Q: What does HSE06-D3(BJ) give for the band of the O-H stretch of hydrogen-bonded OH bonded to Hf and Si (one mode per cell) at the reacting site after the step O-HfCl3* + H2O2 → O-HfCl2(OOH)* + HCl (earlier: HfCl4 binds at O-H and loses Cl as HCl) on hydroxylated (101) face of α-cristobalite SiO2 with 4.9 OH nm⁻² present as single silanols (in-plane cell area of 1.6 nm²) (remark: not checked against measurements; the product may have lower forms)?
A: The infrared intensity (per cell, field normal to the surface) is 81 km/mol.

Task: estimate the GGA-PBEsol result for the band of the torsion of OH bonded to Si (the higher in wavenumber of 2 such; one mode per cell) at the reacting site after the step O-H* + MoO2Cl2 → O-MoO2Cl* + HCl on Si(111)–OH at 100% coverage of the Si atop sites (in-plane cell area of 1.2 nm²) (remark: not checked against measurements; an idealized termination; the product may have lower forms).
Answer: infrared intensity (per cell, field normal to the surface) 0.0 km/mol